{"compound": "SmSbTe", "space_group": "P4/nmm", "system": "under +1.5% shear between [110] and [001]", "method": "PET-OMat-S (machine-learned potential)", "E(ε) − E(0) [meV atom⁻¹]": 0.589, "shear stress [GPa]": 0.434}